With DFT-HSE06, we obtain for H interstitial near the amorphous HfO2/amorphous SiO2 interface (5.5 Å into the amorphous HfO2 from interface 2, bonded to 1 O at charge +2, bonded to 3 Hf at charge -1) (remark: one site in one model; a metastable level; the glass itself may hold the carrier; the H stays a proton, with its electrons on the stack's own atoms; this method missed its lab check) an ε(+1/0) − E_VBM, a-HfO2 of 5.26 eV, a trap depth below the conduction band of amorphous HfO2, +1/0 transition of 0.30 eV, an ε(+1/0) − E_VBM, a-SiO2 of 5.82 eV and a trap depth below the conduction band of amorphous SiO2, +1/0 transition of 1.66 eV.